4H-SiC [P63mc], Ru on C's site, 4H polytype, quasi-cubic (k) C site, neutral, 1e20 defects/cm³, averaged over directions by HSE06 (partly with r²SCAN force constants) + T-matrix and Boltzmann transport (remark: the same calculation in r2SCAN missed its lab check; from a small supercell, whose images affect the defect strongly; rough, as it relaxed to another structure than r2SCAN's; that move may be an artifact of one k-point) => lattice thermal conductivity at room temperature with a boundary scattering length of 20 nm 22.7 W/(m·K), lattice thermal conductivity at room temperature with a boundary scattering length of 100 nm 43.1 W/(m·K), lattice thermal conductivity at room temperature with a boundary scattering length of 1000 nm 66.4 W/(m·K)
β-Ga₂O₃ [C2/m], Ce-for-Ga substitution (Ce(Ga)), 1×10²⁰ defects per cm³ on octahedral gallium sites, each of charge +1, ignoring scattering by free electrons and holes, mean over crystal directions by HSE06 (partly with r²SCAN force constants) + T-matrix and Boltzmann transport (remark: the same calculation in r2SCAN missed its lab check on dopants that give free carriers; the defect's scattering is probably a little low) => phonon thermal conductivity at room temperature with defect-induced force-constant changes but no mass difference 12.8 W/(m·K)
bixbyite In2O3 [Ia-3], Li on In's site, C2-symmetric In site, charge +1, 1 unpaired electron, no free-carrier scattering, 1e20 defects/cm³ by PBEsol (partly with r²SCAN force constants) + T-matrix and Boltzmann transport (remark: the same calculation in r2SCAN missed its lab check on dopants that give free carriers; the defect's scattering is probably a little low; leaves out scattering by the defect's spin or reorientation) => phonon thermal conductivity at room temperature with defect-induced force-constant changes but no mass difference 8.39 W/(m·K)